Rh₃PtIn₂Sb₂ (Pm) / r2SCAN+rVV10 / D_calc 10.83 g/cm^3 / energy relative to competing phases 71 meV/atom / cohesion energy 4.79 eV/atom / D(EF) 0.44 per eV per atom